First-principles data

1. amorphous Si₃N₄ surface with 4.3 NH₂ nm⁻² and 4.3 NH nm⁻², benzoic acid adsorbed, 1.16 nm² cell: HSE06-D3(BJ)//r²SCAN+rVV10 (remark: not checked against measurements; one patch of a glass that a learned potential made; the slab has a lower form) adsorption energy of the intact molecule, negative when bound -1.24 eV
2. clean W(110) surface, bis(ethylbenzene)molybdenum adsorbed on a full inhibitor layer of ethanol (bound by EtOH → C2H5O* + ½ H2; 6.7 per nm²), 1.48 nm² cell: r²SCAN+rVV10 (remark: not checked against measurements) adsorption energy of the intact molecule, negative when bound -0.73 eV
3. clean C54-TiSi₂(001) surface, MoCl5 adsorbed on a full inhibitor layer of butylphosphonic acid (bound by BuPO3H2 → PC4H10O3* + H*; 3.8 per nm²), less one molecule per cell,, 1.57 nm² cell: rev-vdW-DF2//r²SCAN+rVV10 (remark: not checked against measurements; includes a rearrangement of the surface; the adsorbed precursor is ionized, so this holds only at about one per cell; the slab has a lower form) adsorption energy of the intact molecule, negative when bound -1.83 eV
4. amorphous Al₂O₃ with 7.2×10¹⁴ OH/cm², MoO2Cl2 adsorbed on a full inhibitor layer of pivalic acid (bound by tBuCOOH + OH* → C5H9O2* + H2O; 3.6 per nm²), 1.11 nm² cell: HSE06-D3(BJ)//r²SCAN+rVV10 (remark: not checked against measurements; one patch of a glass that a learned potential made; the slab has a lower form) adsorption energy of the intact molecule, negative when bound -0.39 eV
5. bare Ru(0001), (cyclopentadienyl)tris(dimethylamido)hafnium adsorbed on a full inhibitor layer of trimethylamine (bound by NMe3 → C3H8N* + ½ H2; 3.2 per nm²), less one molecule per cell,, 1.57 nm² cell: optB88-vdW//r²SCAN+rVV10 (remark: not checked against measurements) adsorption energy of the intact molecule, negative when bound -1.19 eV
6. amorphous SiO₂ with 4.1×10¹⁴ OH/cm², benzenethiol adsorbed, 1.45 nm² cell: optB88-vdW//r²SCAN+rVV10 (remark: not checked against measurements; one patch of a glass that a learned potential made; the slab has a lower form) adsorption energy of the intact molecule, negative when bound -1.17 eV
7. a-MoO₃ surface (4.1 OH nm⁻²) representing the native oxide of molybdenum, tricarbonyl(2,3-dimethylbutadiene)ruthenium adsorbed, 1.46 nm² cell: rev-vdW-DF2//r²SCAN+rVV10 (remark: not checked against measurements; an electron probably moves on adsorption; one patch of a glass that a learned potential made) adsorption energy of the intact molecule, negative when bound -0.79 eV
8. bare TiN(100), (2,4-dimethylpentadienyl)(ethylcyclopentadienyl)ruthenium adsorbed on a full inhibitor layer of aniline (bound by aniline → C6H6N* + ½ H2; 4.5 per nm²), 1.78 nm² cell: r²SCAN+rVV10 (remark: not checked against measurements; its electronic state is in doubt) adsorption energy of the intact molecule, negative when bound -0.55 eV
9. amorphous HfO₂ with 6.7×10¹⁴ OH/cm², tetrakis(dimethylamido)hafnium adsorbed on a full inhibitor layer of 1,2,4-triazole (bound by triazole + OH* → C2H2N3* + H2O; 4.2 per nm²), 1.19 nm² cell: ωB97M-V//r²SCAN+rVV10 (remark: not checked against measurements; one patch of a glass that a learned potential made) adsorption energy of the intact molecule, negative when bound -1.46 eV
10. amorphous Ta₂O₅ with 4.7×10¹⁴ OH/cm², (benzene)(1,3-cyclohexadiene)ruthenium adsorbed, 1.27 nm² cell: r²SCAN+rVV10 (remark: not checked against measurements; one patch of a glass that a learned potential made; the slab has a lower form) adsorption energy of the intact molecule, negative when bound -1.24 eV
11. clean Mo(110) surface, MoO2Cl2 adsorbed on a full inhibitor layer of acetic acid (bound by AcOH → C2H3O* + O* + ½ H2; 3.9 per nm²), 1.54 nm² cell: rev-vdW-DF2//r²SCAN+rVV10 (remark: not checked against measurements) adsorption energy of the intact molecule, negative when bound -1.71 eV
12. bare Cu(111), MoCl5 adsorbed on a full inhibitor layer of butanethiol (bound by BuSH → C4H9S* + ½ H2; 6.1 per nm²), 1.48 nm² cell: optB88-vdW//r²SCAN+rVV10 (remark: not checked against measurements; the adsorbed precursor is ionized, so this holds only at about one per cell) adsorption energy of the intact molecule, negative when bound -1.26 eV